Calculated properties

OH-terminated α-cristobalite SiO2(101) with 4.9 single Si-OH groups per nm², loss peak (mostly the O-H stretch of weakly hydrogen-bonded OH bonded to Si; the lower in wavenumber of 2 such) in the infrared difference spectrum (after less before, reacting groups only, field normal to the surface, 20 cm-1 line width) of the step O-H* + HfCp(NMe2)3 → O-Hf(C5H5)(NMe2)2* + HNMe2, cell area 1.6 nm² by r²SCAN+rVV10 (remark: such values missed their lab check in r2SCAN+rVV10; the product may have lower forms) => harmonic normal-mode frequency 3697 cm^-1
amorphous indium gallium oxide with an atomic In:Ga ratio of 3:1, O atom (bonded to 2 In and 1 Ga; 3.22 Å from the defect) at an O vacancy holding one H (charge -1; as H on metal; the missing O was bonded to 3 In and 1 Ga; nearest metals In at 2.1 Å, In at 2.2 Å, Ga at 2.5 Å, In at 2.7 Å and In at 3.6 Å) by r2SCAN (remark: such values missed their lab check; a learned potential made the glass; it may ionize in a larger cell; metals trap two of the electrons, and in HSE06 such forms are almost never as stable as charge +1) => electric quadrupole coupling constant C_Q of the O-17 nucleus 5.14 MHz, EFG tensor asymmetry 0.47
ordered Hf0.5Zr0.5O2 [Pc], Ta_{Hf}–Ga_{Hf} pair, polar orthorhombic phase, Hf and Zr in alternate (001) planes, charge +1, spin 1/2, about C1 symmetry, nucleus: Ga with 6 O at 1.97 to 2.05 Å, part of the defect, 2.02 Å from the atom with the most spin by HSE06 (remark: a lower, rearranged state exists; the isotropic part lacks core polarization) => gallium-69 contact hyperfine constant -82.8 MHz, Ga-69 dipolar hyperfine constant A_dip (A∥ = A_iso + 2A_dip) 0.87 MHz
bare hexagonal La2O3(0001), ordered monolayer of the phosphonic acid C6H7O3P (R-PO(OH)2 → RPO3H* + H*, R = phenyl, H* on a surface anion), 2.99 molecules per nm², 2 per cell by optB88-vdW on rev-vdW-DF2 geometries (remark: this kind of calculation missed its lab check; such changes were mostly too negative; protons moved, so the layer isn't quite the equation's product; includes a rearrangement of the surface) => work function change upon coating (vacuum level shift, no band bending) -0.63 eV
alpha-BeO, Ag_{i} migration, path: the lowest for long-range travel within one plane, charge 0 by HSE06 (remark: a rival form or path lies close; the supercell may bias an open shell's anisotropy; not checked against measurements) => lowest eigenvalue of the saddle-point elastic dipole tensor relative to the orientation-averaged ground state (positive for lattice expansion) -0.1 eV, intermediate principal value of the saddle-point elastic dipole tensor relative to the orientation-averaged ground state (positive = expansive) 1.9 eV, highest principal value of the activation elastic dipole tensor (saddle point minus orientation-averaged ground state, positive for expansion) 12.7 eV
vacancy-compensated Al-doped Pca2₁ Hf0.5Zr0.5O2, Al on 6.25% of cation sites and vacancies on 1.56% of O sites, (001) layer under equibiaxial strain of +1%, one Hf15Zr15Al2O63 special quasi-random cell, domain-wall-free switching through Pbcm with oxygen displaced across the cation layers by r²SCAN+rVV10 => volume per cation site (TS) 32.86 Å^3, computed Eg (at the transition state) 3.76 eV
K_Ba–V_O co-doped perovskite BaTiO3 (2 K_Ba and 1 V_O in 8 formula units), minimum-energy arrangement among those tried, cell and ions relaxed to zero stress, Cm, pseudocubic directions a ≤ b ≤ c, single-domain state, fixed cell, 0 K by r²SCAN+rVV10 with PBEsol's Born charges and ε∞ (remark: this method missed its lab check; the cell is polar, so this may be a frozen ferroelectric's response) => lowest eigenvalue of ε(0) 20.9, median eigenvalue of the static permittivity tensor εs 43.9, ε_static (largest eigenvalue) 60.7
gallium arsenide GaAs, H_{i}–Ga_{As} pair, net magnetization 0 μB (q = +1), 1 μB (q = 0) by DD-r²SCAN + one-dimensional multiphonon theory with HSE06 coupling (remark: the spin is unsure; from an extrapolated curve; near or past the s-wave limit, so it only shows fast capture; such values missed their lab check badly, and real capture can be far faster) => direct non-radiative multiphonon capture cross-section for holes at 300 K, defect initially in charge state 0 1.3e-13 cm²
aluminum fluoride AlF3, fluorine recoil atom, α-AlF3, 2 Al neighbours, 176-atom supercell at 0 K, PKA direction [0.86 0.14 -1 0.32], 29° from the closest bond direction, impact parameter 0.9 Å with the Al atom 1.6 Å ahead by r²SCAN molecular dynamics => greatest distance of the primary recoil atom from its original site for an initial kinetic energy of 11.9 eV 1.41 Å, greatest distance of the primary recoil atom from its original site for an initial kinetic energy of 14.3 eV 1.61 Å, greatest distance of the primary recoil atom from its original site for an initial kinetic energy of 17.2 eV 1.93 Å, greatest distance of the primary recoil atom from its original site for an initial kinetic energy of 20.6 eV 2.54 Å, greatest distance of the primary recoil atom from its original site for an initial kinetic energy of 24.8 eV 3.84 Å, greatest distance of the primary recoil atom from its original site for an initial kinetic energy of 27.1 eV 4.20 Å
2×1-reconstructed Si(100) slab with both atoms of every dimer singly Br-terminated, Al atom (in CH3AlCl; bonded to C and Cl, and to Br of the surface) of reacted AlMe2Cl (split into CH3AlBrCl (with Br from the slab, with no bond to the surface) and CH3 (on Si)), 0.85 nm⁻² coverage by r²SCAN ΔSCF on r²SCAN+rVV10 geometries (remark: not checked against measurements; other products may be lower) => Al 2p3/2 core-level shift with respect to Al bound to 2 C and Cl in gaseous dimethylaluminum chloride -0.89 eV, ΔEIS(Al 2p3/2) vs. Al bonded to 2 C and Cl in gaseous AlMe2Cl 0.72 eV, final-state effect on the aluminum 2p3/2 binding-energy shift relative to aluminum bonded to 2 C and Cl in gas-phase dimethylaluminium chloride -1.61 eV
bare monoclinic HfO2(001), F atom (in C4F4; bonded to C; F-C 1.34 Å; one of 2 alike) of reacted hexafluorobutadiene (split into C4F4 (on Hf and O) and 2 × F (on Hf)), coverage 0.95 per nm² by HSE06 ΔSCF on r²SCAN+rVV10 geometries (remark: not checked against measurements; the surface is metastable, as it has a lower form; other products may be lower) => core-level F 1s binding-energy shift (relative to F bonded to C in gaseous C4F6, a weighted mean over 6 such atoms) -1.58 eV
4H-SiC [P6_3mc], Ga_{Si}–C_{Si} pair, 4H polytype, charge 0, spin 1/2, on the hexagonal site of Si and the quasi-cubic site of Si, about Cs symmetry, nucleus: C with 4 Si at 1.89 Å, 6.3 Å from the atom with the most spin, mean of 2 alike by DD-PBE0 on HSE06 geometries => carbon-13 contact hyperfine coupling 2.93 MHz, ¹³C anisotropic hyperfine parameter b (A∥ = a + 2b) 3.22 MHz, spin density integrated over the atom's Voronoi cell 0.028 electrons
missing As atom near the Al2O3/In0.5Ga0.5As(001) interface, As-terminated on the In0.5Ga0.5As side, depth 3.8 Å into In0.5Ga0.5As from interface 1 (top As-terminated In0.5Ga0.5As(001)/Al2O3 interface), bonded to 2 Ga and 2 In by HSE06 (remark: one site in one model; one charge is only metastable; the defect moves or rebonds away from this site; includes a wider rearrangement of the stack; not converged with the cell's size; this method missed its lab check; includes rebonding) => ΔQ (-1/-3) 39.9 amu^½ Å
rutile (TiO2), H_{i}–H_{i} pair, charge 0, spin 1, about C1 symmetry, nucleus: Ti with 6 O at 1.99 to 2.04 Å, 7.49 Å from the atom with the most spin by PBEsol on HSE06 geometries (remark: not checked against measurements) => CQ(⁴⁷Ti) 6.47 MHz
gaseous BiI, name: bismuth monoiodide by G0W0@ωB97X-D3(BJ)//ωB97X-D3(BJ) (remark: not checked against measurements) => IE of occupied level 7, numbered from the top with degenerate levels merged 18.6 eV, IE of occupied level 8, numbered from the top with degenerate levels merged 21.2 eV
Ir [Fm-3m], V_{Ir}–C_{i} pair by LAK + defect scattering theory => residual resistivity increase per at.% of defects, dilute limit 5.56 μΩ cm per at.%